Q: What does TASK on r2SCAN geometries give for the embedded four-layer slab with hexagonal stacking on (111) in cubic germanium in #227 (two interfaces together, periodic repeat of 53 Å) (remark: not checked against measurements)?
A: The calculated band-gap shrinkage is 0.229 eV, the valence band edge shift with respect to the perfect crystal is 0.084 eV and the conduction-band-edge shift with respect to the defect-free crystal, ΔE_CBM is -0.145 eV.

Task: estimate the ωB97M-V//ωB97X-D3(BJ) result for the gas-phase dissociation AsH2(OSiMe3)⁻ → AsH2 + OSiMe3⁻ (remark: not checked against measurements).
Answer: E_diss at 0 K 0.52 eV

Q: What does HSE give for Ti on Hf's site next to a vacancy of O in monoclinic HfO2 in P21/c (charge -2, spin 1, on the O site with 4 Hf at a mean 2.20 Å, about C1 symmetry, nucleus: Ti with 6 O at 2.13 to 2.29 Å, part of the defect and with the most spin)?
A: The Voronoi spin population of the atom is 1.613 electrons, the spin-up minus spin-down s occupation in the atom's PAW sphere is 0.011 electrons, the site-projected net spin of p character (PAW sphere) is 0.015 electrons and the d contribution to the site's PAW-sphere spin magnetisation is 1.434 electrons.

Q: What does r2SCAN on r2SCAN+rVV10 geometries give for a surface O atom (bonded to 3 Zn, and to Ga of the adsorbate; level with the adsorbate-free surface's top heavy atom) beside the adsorbed product of the step O-H* + GaEt3 → O-GaEt2* + C2H6 on hydroxyl-terminated wurtzite ZnO(0001) with bridging OH at a surface density of 5.6 nm⁻² (adsorbed at a surface density of 0.92 × 10¹⁴ per cm²) (remark: the slab has an unscreened polarization field; the product may have lower forms)?
A: The Q_Bader of O (ground state) is -1.27 e and the Bader charge on O in the core-hole state, including the charge of the hole is -0.81 e.

Q: What does RPBE//rev-vdW-DF2 give for the surface reaction CH3CH(CH3)NC(CH3)NC(CH3)CH3_ads → CH3CH(CH3)NC(CH3)NC(CH2)CH3_ads + H_ads on single-crystal Cu(111) (remark: the reactant is unbound in this method, so this means little)?
A: The Ea from the adsorbed reactant is 0.47 eV.

Task: estimate the scalar-relativistic r2SCAN result for an isolated pair of neutral Cr and Nb atoms (lowest electronic state found, the interaction energy over the bare nuclei's repulsion) (remark: not checked against measurements).
Answer: Coulomb screening factor for atoms 1.2 Å apart 0.00260, Coulomb screening factor for atoms 1.3 Å apart 0.00146, Coulomb screening factor for atoms 1.4 Å apart 0.000727, Coulomb screening factor for atoms 1.5 Å apart 0.000280, Coulomb screening factor for atoms 1.6 Å apart 4.23e-05 and Coulomb screening factor for atoms 1.8 Å apart -0.000170

Task: estimate the r2SCAN-D4//rev-vdW-DF2 result for solid Li2(diglyme)(hfac)2(H2O) (molecular solid, space group P-1, 2 f.u. per primitive cell, ordered approximation to the disordered crystal) (remark: the same calculation in rev-vdW-DF2 missed its lab check on differences between like compounds).
Answer: static energy of sublimation ΔE_sub, phonons and molecular vibrations excluded 170.5 kJ/mol, latent heat of sublimation at 298 K, estimated by subtracting 2RT from the static energy 165.5 kJ/mol and van der Waals (D4) contribution to the static-lattice sublimation energy 74.4 kJ/mol

Task: estimate the ωB97M-V//ωB97X-D3(BJ) result for the gas-phase reaction Hf(CH3O)3Cp + Si(NH2)4 → Hf(CH3O)2(NH2)Cp + Si(NH2)3(OCH3) (second reactant: a molecular model of an amino group; surface modeled: silicon nitride) (remark: not checked against measurements).
Answer: enthalpy change of the reaction at 298 K 22.0 kJ/mol, ΔGr at 1 bar and 100 °C 14.7 kJ/mol, ΔGr at 1 bar and 200 °C 12.5 kJ/mol, ΔGr at 1 bar and 300 °C 10.1 kJ/mol and ΔGr at 1 bar and 400 °C 7.6 kJ/mol

Task: estimate the HSE result for polar orthorhombic (Pca2_1) HfO2, Y on 12.5% of cation sites, Ce on 6.25% of cation sites, compensating O vacancies on 3.12% of O sites (fully relaxed, single Hf26Y4Ce2O62 SQS) (remark: not checked against measurements; the polar phase is strongly distorted).
Answer: K_VRH 205 GPa and shear modulus (Voigt–Reuss–Hill average) 81 GPa

Q: What does LAK on r2SCAN geometries give for an O atom (bonded to 1 Ga and 2 Zn; 3.89 Å from the defect) at an O vacancy holding two H (charge +2; as one H on metal and a hydroxyl; the missing O was bonded to 2 In and 1 Ga; nearest metals Ga at 1.9 Å, In at 2.0 Å, In at 2.3 Å, Ga at 3.3 Å and Zn at 3.6 Å) in amorphous InGaZnO4 quenched at 3 K/ps (remark: such values missed their lab check; a learned potential made the glass)?
A: The electric quadrupole coupling constant C_Q of the O-17 nucleus is 5.36 MHz.

Task: estimate the transition-state theory on HSE06-D3(BJ)//r2SCAN+rVV10 result for dicarbonyl(methylcyclopentadienyl)(nitrosyl)molybdenum adsorbed on a full inhibitor layer of acetylacetone (enol) (bound by Hacac + NH2* → C5H7O2* + NH3; 3.4 per nm²), less one molecule per cell, on amorphous Si3N4 with 4.3 NH2 and 4.3 NH per nm² (1.16 nm² cell, gas at 10 Pa) (remark: not checked against measurements; one patch of a glass that a learned potential made; the slab has a lower form; with estimated vibrations).
Answer: log10 θeq of the intact molecule at 250 °C, neglecting reactions -6.7

Q: What does harmonic transition-state theory on rev-vdW-DF2 give for the decomposition of surface-bound WO(C2H5)Cl3 to surface-bound WO(C2H4)Cl3 and hydrogen adatom on W(110) (remark: this method missed its lab check on barriers)?
A: The log10(kf/s⁻¹) at 200 °C is 5.1, the log10(kf/s⁻¹) at 300 °C is 6.2 and the log10(kf/s⁻¹) at 400 °C is 6.9.

Q: What does LC-ωPBE-D3(BJ)/SMD//B3LYP-D4 give for the aqueous oxidation of the Si-H bond of Si(SiH3)3-H (a cluster model of silicon) by H2O2 with F⁻ (stepwise oxidation mechanism, with 3 additional explicit waters, etchant as a preformed complex at 1 M) (remark: this method missed its lab check; the change with temperature is unreliable)?
A: The log10 of the per-bond transition state theory rate in s⁻¹ at 80 °C with 1 M preformed etchant complex is -10.9.

Task: estimate the ωB97M-V/C-PCM//B3LYP-D4 result for the breaking of the Si-N bond in a cluster model of SiCN, Si(CH3)2(NH2)-NHSiH3, on reaction with F⁻ in the aqueous phase (3 additional explicit water molecules, 1 M etchant, associative mechanism) (remark: this method missed its lab check).
Answer: relative Gibbs energy of the pre-reactive complex (25 °C, separated reactants as zero) 31.1 kJ/mol, G_rel of the 1st TS (forming Si–F bond, 25 °C, zero at separated reactants) 90.5 kJ/mol, G(adduct intermediate) − G(separated reactants) at 25 °C 81.8 kJ/mol, Gibbs energy of the Si–N cleavage/H-transfer transition state TS2 at 25 °C relative to the reactants at infinite separation 98.8 kJ/mol and relative free energy of the product complex (PC) at 25 °C, with the sum of the isolated reactants set to zero 58.0 kJ/mol

Task: estimate the GGA-PBEsol result for diffusion of S along the fcc Ag Σ5 (310)[001] symmetric tilt GB (remark: the same calculation in r2SCAN missed its lab check).
Answer: segregation energy from the energetically most favorable site in bulk silver (negative if exothermic) -0.59 eV

Q: What does LDA on PBEsol geometries give for amorphous Rh80B20 (melt-quenched) (remark: a learned potential made the glass)?
A: The density of states at the Fermi level is 1.2 states/(eV atom).

Task: estimate the r2SCAN with HSE06 band edges + a hydrogenic model with r2SCAN's band mass result for K_i in cubic indium(III) oxide (remark: a lower state may be missing; the host's gap may be too narrow).
Answer: trap level Et − Ev (1+/0) 2.58 eV and trap depth Ec − Et (1+/0) 0.03 eV

Q: What does ωB97M-V//ωB97X-D3(BJ) give for gaseous Nb(NtBu)Br2 (name: dibromo(tert-butylimido)niobium)?
A: The ΔE for cation relaxation from the neutral equilibrium structure is -0.40 eV.

Q: What does PBE0-D3(BJ)//ωB97X-D3(BJ) give for Cl⁻ production by DEA to gas-phase BaCl2 with BaCl as the neutral fragment (remark: not checked against measurements)?
A: The thermodynamic threshold energy at 0 K is 1.40 eV.

Task: estimate the r2SCAN-D4/SMD//B3LYP-D4 result for the aqueous cleavage of the Si-Si bond of SiF-Si across the dimer of a nine-atom cage cut from Si(100) and capped with H (a cluster model of silicon) by water (3 additional explicit water molecules, pure water, direct pathway without an adduct) (remark: this method missed its lab check; the change with temperature is unreliable; a lower path may exist).
Answer: common logarithm of the transition-state theory (TST) rate per bond per second in pure water at 80 °C -0.5 and common logarithm of the transition-state theory (TST) rate per bond per second in pure water at 160 °C 0.4

Task: estimate the r²SCAN result for the Li_Ga–N_O complex in β-gallium(III) oxide (charge 0, at a 6-fold site of Ga and a 3-fold site of O, C1 symmetry, atom: the defect's N, with 1 O and 2 Ga as neighbours).
Answer: Einstein wavenumber ν̃_E in the stiffest direction with the remaining atoms held fixed 826 cm^-1, ν̃_E (intermediate-stiffness axis, all other atoms fixed) 655 cm^-1 and Einstein wavenumber along the softest principal axis (all other atoms fixed) 358 cm^-1

Task: estimate the r2SCAN+rVV10 result for the reaction Si-O + H2 → Si-H + H-O of one molecule with one Si-O bond in amorphous carbon-doped silicon oxide (SiCOH) with a methyl/Si molar ratio of one third (represented by Si30C10O55H30) (scission of a representative 1.61 Å bond, with 4 O around the attacked silicon and 2 Si subtending 132° at the leaving oxygen) (remark: barely checked against measurements; the glass is a bond-switching model; probably about 0.2 eV too low, to judge by coupled cluster on molecules).
Answer: transition-state energy relative to the gas-phase molecule and pristine glass 2.64 eV and activation energy relative to the molecule's lowest-energy state next to the bond 2.73 eV

Task: estimate the rev-vdW-DF2//r2SCAN+rVV10 result for the reaction N2H4 → NH2* + NH2* (dissociative adsorption) on bare Ir(111) (1.02 nm² cell) (remark: r2SCAN+rVV10 missed its lab check on barriers).
Answer: activation energy from the adsorbed state 0.25 eV, transition-state energy relative to the separated reactants -1.34 eV and reverse barrier height Eb,rev 0.35 eV

Q: What does r²SCAN give for an N-terminated rock-salt TiN(111) barrier layer of 11 atomic planes between bcc W(110) leads (bottom-up, matched 10:9:10 in-plane cells, ≤ 1.3% lattice strain, aligned close-packed directions) (remark: an idealized interface)?
A: The bottom W net Bader charge per unit interface area is 10.8 e/nm², the net charge per unit area of the TiN from Bader analysis is -21.6 e/nm² and the top W net Bader charge per unit interface area is 10.8 e/nm².